One triplet O2 molecule in amorphous phase of HfAl2O5 (at rest in the lowest-energy site of one cell, centered 0.75 Å from the nearest atom of the pristine glass, shortest contact O–Al 2.02 Å) was studied in r²SCAN+rVV10 (remark: a learned potential made the glass; bonds of the glass change; the search can miss sites where the gas takes an electron or reacts; the gas is partly an ion, which semilocal DFT favours; some of the gas's spin passes to the glass), where its harmonic wavenumber of the guest with the glass held still (highest mode) equals 1160 cm-1, its harmonic wavenumber of the guest with the glass held still (2nd highest mode) equals 500 cm-1, its harmonic wavenumber of the guest with the glass held still (3rd highest mode) equals 340 cm-1, its harmonic wavenumber of the guest with the glass held still (4th highest mode) equals 300 cm-1, its harmonic wavenumber of the guest with the glass held still (5th highest mode) equals 240 cm-1 and its harmonic wavenumber of the guest with the glass held still (6th highest mode) equals 210 cm-1.

One Cl2 molecule in amorphous Si4O5N2 (at one cell's bottleneck, in a ring of 7 Si, 3 N and 4 O atoms, centred 2.13 Å from the nearest atom of the undisturbed glass, closest contact Cl to O 2.57 Å, at the transition state) was studied in r²SCAN+rVV10 (remark: a learned potential made the glass; for the intact gas, which may also react with the glass), where its harmonic wavenumber of the guest with the glass held still (highest mode) equals 550 cm-1, its harmonic wavenumber of the guest with the glass held still (2nd highest mode) equals 300 cm-1, its harmonic wavenumber of the guest with the glass held still (3rd highest mode) equals 290 cm-1, its harmonic wavenumber of the guest with the glass held still (4th highest mode) equals 210 cm-1 and its harmonic wavenumber of the guest with the glass held still (5th highest mode) equals 120 cm-1.

Within r²SCAN+rVV10, one H2O molecule in BSG oxide with a 4:15 B-to-Si atomic ratio (simulation cell Si30B8O72) (at rest in the lowest-energy site of one cell, centered 2.14 Å from the nearest atom of the pristine glass, shortest contact O–B 1.79 Å) (remark: the glass is a bond-switching model) is found to have a harmonic wavenumber of the guest with the glass held still (highest mode) of 3760 cm-1, a harmonic wavenumber of the guest with the glass held still (2nd highest mode) of 3670 cm-1, a harmonic wavenumber of the guest with the glass held still (3rd highest mode) of 1570 cm-1, a harmonic wavenumber of the guest with the glass held still (4th highest mode) of 720 cm-1, a harmonic wavenumber of the guest with the glass held still (5th highest mode) of 620 cm-1 and a harmonic wavenumber of the guest with the glass held still (6th highest mode) of 320 cm-1.

One NH3 molecule in amorphous As2Se3 (at one cell's bottleneck, centred 2.03 Å from the nearest atom of the undisturbed glass, closest contact H to Se 2.57 Å, at the transition state) was studied in r²SCAN+rVV10 (remark: a learned potential made the glass; a lower path may be missing), where its harmonic wavenumber of the guest with the glass held still (highest mode) equals 3550 cm-1, its harmonic wavenumber of the guest with the glass held still (2nd highest mode) equals 3530 cm-1, its harmonic wavenumber of the guest with the glass held still (3rd highest mode) equals 3400 cm-1, its harmonic wavenumber of the guest with the glass held still (4th highest mode) equals 1610 cm-1, its harmonic wavenumber of the guest with the glass held still (5th highest mode) equals 1580 cm-1 and its harmonic wavenumber of the guest with the glass held still (6th highest mode) equals 1000 cm-1.

Within r²SCAN+rVV10, one Ne atom in amorphous phase of ZrSiO4 (at rest in the lowest-energy site of one cell, centered 2.48 Å from the nearest atom of the pristine glass, shortest contact Ne–O 2.60 Å) (remark: a learned potential made the glass) is found to have a harmonic wavenumber of the guest with the glass held still (highest mode) of 200 cm-1, a harmonic wavenumber of the guest with the glass held still (2nd highest mode) of 70 cm-1 and a harmonic wavenumber of the guest with the glass held still (3rd highest mode) of 30 cm-1.

One He atom in amorphous phase of Hf2Si2O5N2 (at rest in the lowest-energy site of one cell, centered 2.55 Å from the nearest atom of the pristine glass, shortest contact He–O 2.59 Å) was studied in r²SCAN+rVV10 (remark: a learned potential made the glass; a structure isn't fully relaxed), where its harmonic wavenumber of the guest with the glass held still (highest mode) equals 340 cm-1, its harmonic wavenumber of the guest with the glass held still (2nd highest mode) equals 180 cm-1 and its harmonic wavenumber of the guest with the glass held still (3rd highest mode) equals 180 cm-1.

One He atom in amorphous La2O3 (at one cell's lowest site, centred 2.8 Å from the nearest atom of the undisturbed glass, closest contact He to La 2.82 Å, at rest) was studied in r²SCAN+rVV10 (remark: a learned potential made the glass), where its harmonic wavenumber of the guest with the glass held still (highest mode) equals 250 cm-1 and its harmonic wavenumber of the guest with the glass held still (2nd highest mode) equals 140 cm-1.

Within r²SCAN+rVV10, one H2O molecule in amorphous phase of ZnSnO3 (at one cell's bottleneck, in a ring of 3 Sn, 2 Zn and 5 O atoms, centred 1.67 Å from the nearest atom of the undisturbed glass, closest contact H to O 1.27 Å, at the transition state) (remark: a learned potential made the glass; bonds of the glass change; for the intact gas, which may also react with the glass) is found to have a harmonic wavenumber of the guest with the glass held still (highest mode) of 3080 cm-1, a harmonic wavenumber of the guest with the glass held still (2nd highest mode) of 1880 cm-1, a harmonic wavenumber of the guest with the glass held still (3rd highest mode) of 1570 cm-1, a harmonic wavenumber of the guest with the glass held still (4th highest mode) of 1220 cm-1, a harmonic wavenumber of the guest with the glass held still (5th highest mode) of 1030 cm-1 and a harmonic wavenumber of the guest with the glass held still (6th highest mode) of 880 cm-1.

One H2O molecule in amorphous phase of Nb2O5 (at one cell's bottleneck, in a ring of 8 Nb and 8 O atoms, centred 2.13 Å from the nearest atom of the undisturbed glass, closest contact H to O 1.68 Å, at the transition state) was studied in r²SCAN+rVV10 (remark: a learned potential made the glass; for the intact gas, which may also react with the glass; the energy may include a settling of the glass; a lower path may be missing), where its harmonic wavenumber of the guest with the glass held still (7th highest mode) equals 290 cm-1 and its harmonic wavenumber of the guest with the glass held still (8th highest mode) equals 250 cm-1.

One CO2 molecule in amorphous GeSe2 (at one cell's bottleneck, centred 2.42 Å from the nearest atom of the undisturbed glass, closest contact O to Se 2.83 Å, at the transition state) was studied in r²SCAN+rVV10 (remark: a learned potential made the glass), where its harmonic wavenumber of the guest with the glass held still (7th highest mode) equals 120 cm-1 and its harmonic wavenumber of the guest with the glass held still (8th highest mode) equals 100 cm-1.

Within r²SCAN+rVV10, one triplet O2 molecule in amorphous phase of TiSi2O6 (at one cell's bottleneck, in a ring of 2 Ti, 4 Si and 6 O atoms, centred 1.97 Å from the nearest atom of the undisturbed glass, closest contact O to O 2.52 Å, at the transition state) (remark: a learned potential made the glass; the search can miss sites where the gas takes an electron or reacts) is found to have a harmonic wavenumber of the guest with the glass held still (highest mode) of 1610 cm-1, a harmonic wavenumber of the guest with the glass held still (2nd highest mode) of 270 cm-1, a harmonic wavenumber of the guest with the glass held still (3rd highest mode) of 260 cm-1, a harmonic wavenumber of the guest with the glass held still (4th highest mode) of 180 cm-1 and a harmonic wavenumber of the guest with the glass held still (5th highest mode) of 160 cm-1.

Within r²SCAN+rVV10, one Ar atom in amorphous phase of Sc2O3 (at rest in the lowest-energy site of one cell, centered 1.22 Å from the nearest atom of the pristine glass, shortest contact Ar–O 2.65 Å) (remark: a learned potential made the glass; bonds of the glass change) is found to have a harmonic wavenumber of the guest with the glass held still (highest mode) of 240 cm-1, a harmonic wavenumber of the guest with the glass held still (2nd highest mode) of 150 cm-1 and a harmonic wavenumber of the guest with the glass held still (3rd highest mode) of 120 cm-1.

One triplet O2 molecule in amorphous phase of Ta3N5 (at rest in the lowest-energy site of one cell, centered 2.54 Å from the nearest atom of the pristine glass, shortest contact O–Ta 2.36 Å) was studied in r²SCAN+rVV10 (remark: a learned potential made the glass; bonds of the glass change; the search can miss sites where the gas takes an electron or reacts; for the intact gas, which may also react with the glass; the gas is partly an ion, which semilocal DFT favours; some of the gas's spin passes to the glass), where its harmonic wavenumber of the guest with the glass held still (highest mode) equals 1350 cm-1, its harmonic wavenumber of the guest with the glass held still (2nd highest mode) equals 340 cm-1, its harmonic wavenumber of the guest with the glass held still (3rd highest mode) equals 240 cm-1, its harmonic wavenumber of the guest with the glass held still (4th highest mode) equals 220 cm-1, its harmonic wavenumber of the guest with the glass held still (5th highest mode) equals 190 cm-1 and its harmonic wavenumber of the guest with the glass held still (6th highest mode) equals 130 cm-1.

One Kr atom in OSG (SiCOH) with one methyl group per Si atom (modeled as Si22C22O33H66) (saddle-point configuration at one amorphous cell's bottleneck, nearest atom 1.68 Å from the bottleneck center in the gas-free matrix, minimum penetrant–matrix distance Kr–H 2.71 Å) was studied in r²SCAN+rVV10 (remark: the glass is a bond-switching model; the gas only turns or shifts at the saddle; the top is approximate, as no saddle converged), where its harmonic wavenumber of the guest with the glass held still (highest mode) equals 90 cm-1 and its harmonic wavenumber of the guest with the glass held still (2nd highest mode) equals 70 cm-1.

Within r²SCAN+rVV10, one HCl molecule in amorphous phase of GeS2 (saddle-point configuration at one amorphous cell's bottleneck, nearest atom 2.37 Å from the bottleneck center in the gas-free matrix, minimum penetrant–matrix distance H–S 2.01 Å) (remark: a learned potential made the glass; for the intact gas, which may also react with the glass) is found to have a harmonic wavenumber of the guest with the glass held still (highest mode) of 2250 cm-1, a harmonic wavenumber of the guest with the glass held still (2nd highest mode) of 560 cm-1, a harmonic wavenumber of the guest with the glass held still (3rd highest mode) of 510 cm-1, a harmonic wavenumber of the guest with the glass held still (4th highest mode) of 190 cm-1 and a harmonic wavenumber of the guest with the glass held still (5th highest mode) of 110 cm-1.

Within r²SCAN+rVV10, one HF molecule in amorphous phase of GeO2 (saddle-point configuration at one amorphous cell's bottleneck, nearest atom 3.02 Å from the bottleneck center in the gas-free matrix, minimum penetrant–matrix distance H–O 2.35 Å) (remark: a learned potential made the glass; a lower path may be missing) is found to have a harmonic wavenumber of the guest with the glass held still (highest mode) of 3950 cm-1, a harmonic wavenumber of the guest with the glass held still (2nd highest mode) of 350 cm-1, a harmonic wavenumber of the guest with the glass held still (3rd highest mode) of 180 cm-1, a harmonic wavenumber of the guest with the glass held still (4th highest mode) of 80 cm-1 and a harmonic wavenumber of the guest with the glass held still (5th highest mode) of 50 cm-1.